{"compound": "tetragonal Pd2RhSn", "space_group": "P4/mmm, No. 123", "method": "r²SCAN", "elastic shear modulus [GPa]": 56.2, "Young modulus [GPa]": 153, "Poisson's ratio ν": 0.36, "mass density [g/cc]": 11.5, "bulk modulus (K) [GPa]": 184, "AU": 0.58}
{"compound": "monoclinic NpAsSe", "space_group": "P21/m, No. 11", "method": "r²SCAN", "elastic shear modulus [GPa]": 48.4, "Young modulus [GPa]": 118, "Poisson's ratio ν": 0.21, "mass density [g/cc]": 9.15, "bulk modulus (K) [GPa]": 67.9, "AU": 0.35}
{"compound": "rhombohedral Ti2SbSe2", "space_group": "R-3m, No. 166", "method": "r2SCAN+rVV10", "elastic shear modulus [GPa]": 21.4, "Young modulus [GPa]": 54.8, "Poisson's ratio ν": 0.28, "mass density [g/cc]": 5.59, "bulk modulus (K) [GPa]": 40.6, "AU": 1.0}
{"compound": "cubic In7GeIrO8", "space_group": "F-43m, No. 216", "method": "r²SCAN", "elastic shear modulus [GPa]": 52.4, "Young modulus [GPa]": 139, "Poisson's ratio ν": 0.33, "mass density [g/cc]": 7.57, "bulk modulus (K) [GPa]": 134, "AU": 0.64}
{"compound": "Ti2WB6", "space_group": "P6/mmm", "method": "r²SCAN", "elastic shear modulus [GPa]": 247, "Young modulus [GPa]": 577, "Poisson's ratio ν": 0.17, "mass density [g/cc]": 7.46, "bulk modulus (K) [GPa]": 290, "AU": 0.14}
{"compound": "triclinic C4H8N2O2S", "space_group": "P-1, No. 2", "method": "r2SCAN+rVV10", "elastic shear modulus [GPa]": 4.6, "Young modulus [GPa]": 12.6, "Poisson's ratio ν": 0.35, "mass density [g/cc]": 1.59, "bulk modulus (K) [GPa]": 13.5, "AU": 5.3}
{"compound": "tetragonal TaNi5Al4", "space_group": "P4/mmm, No. 123", "method": "r²SCAN", "elastic shear modulus [GPa]": 79.9, "Young modulus [GPa]": 210, "Poisson's ratio ν": 0.31, "mass density [g/cc]": 7.94, "bulk modulus (K) [GPa]": 187, "AU": 1.8}
{"compound": "rhombohedral Zr6NS", "space_group": "R32, No. 155", "method": "r²SCAN", "elastic shear modulus [GPa]": 49.0, "Young modulus [GPa]": 130, "Poisson's ratio ν": 0.33, "mass density [g/cc]": 6.14, "bulk modulus (K) [GPa]": 125, "AU": 0.26}